Calculated properties

L12 Cu₃Pd, substitutional indium impurity at the copper site (InCu), 1 in 24; MACE-MPA-0 (machine-learned potential); ΔE_sub -0.33 eV
rhombohedral Al₇As₄P₃ in R3m, rhombohedral, substitutional silicon impurity at the aluminum site (SiAl) (site 2 of 7), 1 in 21; PET-OMat-S (machine-learned potential); ΔE_sub 1.52 eV